Computed values

triclinic Ge1 K2 Se3 (P-1, triclinic) was studied in r2SCAN+rVV10, where its volume equals 30.7 Å³/atom. Within r2SCAN meta-GGA, tetragonal Au1 C1 Cr1 Y2 (P4/mmm, tetragonal) is found to have a volume of 19.3 Å³/atom. Within r2SCAN+rVV10, BeSe (P-3m1) is found to have a volume of 18.4 Å³/atom. Within r2SCAN meta-GGA, TiFeCo2Ir2Ga2 (P-4m2) is found to have a volume of 13.2 Å³/atom.